Calculations on a neutral Pd vacancy in BaPd5 (space group P6/mmm) (site 2c at 1/3 2/3 0, Pd-rich) with DFT (r2SCAN) yield an E<sub>form</sub> of 0.74 eV.

With r²SCAN+rVV10 with HSE06 band edges, we obtain for the point defect Fe<sub>Cu</sub> in tetragonal Cu<sub>2</sub>InAlTe<sub>4</sub> (space group I-4) (site 2c at 0 0.5 0.25) a number of unpaired electrons in the +1 charge state of 4 and a number of unpaired electrons in the 0 charge state of 3.

Calculations on a substitutionally disordered alloy of Zn<sub>0.514</sub>Hg<sub>0.486</sub>Se (space group F-43m) with hybrid DFT (HSE06) yield a computed band gap with SOC of 0.90 eV and a computed band gap bowing parameter of 0.68 eV.

Calculations on the point defect V<sub>Se</sub> in triclinic ordered GeSe<sub>0.75</sub>S<sub>0.25</sub> (space group P-1) (site 2i at 0.3 0.3 0.35) with r²SCAN+rVV10 with HSE06 band edges (remark: further charges may be stable) yield a trap level E<sub>t</sub> − E<sub>v</sub> (2+/0) of 0.46 eV, a trap depth E<sub>c</sub> − E<sub>t</sub> (2+/0) of 0.99 eV, a trap level E<sub>t</sub> − E<sub>v</sub> (0/1-) of 0.81 eV, a trap depth E<sub>c</sub> − E<sub>t</sub> (0/1-) of 0.64 eV, a trap level E<sub>t</sub> − E<sub>v</sub> (1-/2-) of 0.90 eV and a trap depth E<sub>c</sub> − E<sub>t</sub> (1-/2-) of 0.56 eV.

Calculations on the point defect V<sub>Se</sub> in monoclinic GeSeS (space group P2<sub>1</sub>/c) with r²SCAN+rVV10 with HSE06 band edges yield a free-to-bound emission linewidth at 300 K (hole capture in charge state -1) of 0.43 eV.

With r²SCAN with HSE06 band edges, we obtain for O vacancy in Zn2SnO4 (space group Cmmm) (site 4j at 0 0.28 0.5) (remark: further charges may be stable) a trap level E<sub>t</sub> − E<sub>v</sub> (2+/0) of 1.86 eV and a trap depth E<sub>c</sub> − E<sub>t</sub> (2+/0) of 0.62 eV.

With DFT (r2SCAN), we obtain for a (100)-oriented cubic ErPtSb surface (space group F-43m) (outermost layer ErSb, subsurface Pt, from the bulk band edges) (remark: 4f levels left out) an electron affinity χ of 3.14 eV.

With r²SCAN with HSE06 band edges, we obtain for Ga vacancy in Sr2ScGaO5 (space group Ima2) (in the growth that favours it most) (remark: further charges may be stable) a defect formation enthalpy with the Fermi energy at midgap of 1.70 eV.

Calculations on the point defect Mn<sub>Sn</sub> in kesterite Ag<sub>2</sub>ZnSnS<sub>4</sub> with r²SCAN with HSE06 band edges (remark: further charges may be stable) yield a number of unpaired electrons in the +1 charge state of 2, a number of unpaired electrons in the 0 charge state of 3, a number of unpaired electrons in the -1 charge state of 4 and a number of unpaired electrons in the -2 charge state of 5.

Calculations on a (001)-oriented orthorhombic LuCu<sub>2</sub> surface (space group Imma) (outermost layer 2 Cu, subsurface Lu) with DFT (r2SCAN) yield an outward relaxation of surface Cu atoms relative to the slab center of -0.07 Å.

With r²SCAN+rVV10, we obtain for a (130)-oriented orthorhombic Cs<sub>2</sub>PdBi<sub>2</sub> surface (space group Cmcm) (outermost layer Cs, subsurface half a layer of Bi and Cs, from the bulk band edges) an electron affinity χ of 1.94 eV.

With hybrid DFT (HSE06), we obtain for a (10-2)-oriented monoclinic CoInTiS<sub>3</sub> surface (space group P2<sub>1</sub>/m) (outermost layer S (out of TiS), subsurface Ti (out of TiS) and InS, from the bulk band edges) an electron affinity χ of 4.39 eV.

Calculations on tetragonal Tl<sub>3</sub>SbBr<sub>6</sub> (space group P4<sub>2</sub>/m) with r²SCAN+rVV10 yield a computed E<sub>g</sub>^dir of 2.48 eV and a computed band gap with SOC of 1.95 eV.

With DFT (r2SCAN), we obtain for the neutral point defect V<sub>Zn</sub> in wurtzite-derived Zn<sub>3</sub>MoN<sub>4</sub> (site 2a at 0 0.17 0, Zn-rich) an unrelaxed defect formation energy of 5.55 eV.

Calculations on a (110)-oriented monoclinic Ba<sub>2</sub>AgMoO<sub>6</sub> surface (space group C2/m) (outermost layer Ag, subsurface BaO<sub>2</sub> and, on the other side, outermost layer BaO<sub>2</sub>, subsurface O) with DFT (r2SCAN) yield an averaged surface energy E<sub>surf</sub> of 0.60 J/m2 and an average of the principal surface stresses (mean of both faces, tension positive) of -0.2 N/m.

With DFT (r2SCAN), we obtain for the (100) surface of YBi(AsO4)2 (space group I-4m2) (ending in 2 O over YBiAs2O4) a direction-averaged surface stress (tensile positive) of 1.0 N/m.